formula; space group; system; functional; remark; result
Sr₃Ta₆Si₄O₂₆; P6̄2m; fluorine dopant on an oxygen site, 3f site at (0.78, 0, 0); r2SCAN with HSE06 band edges; further charges may be stable; "(+1/0) CTL above the VBM 4.64 eV; (+1/0) CTL below the CBM 0.07 eV"
B₂SeS₂; I4₁md; (110) surface plane, terminated by BS over Se; r2SCAN; -; specific surface energy 0.35 J m-2
Hg₃SeS₂; Cc; (001) surface plane, terminated by half a plane of Hg over SeS₂; r2SCAN+rVV10; -; vacuum work function 5.34 eV
Co₂₁Ge₂B₆; Fm3̄m; (111) surface plane, terminated by 3 Co over 3 Co and 3 B; r2SCAN; -; directionally averaged tensile surface stress 1.5 N/m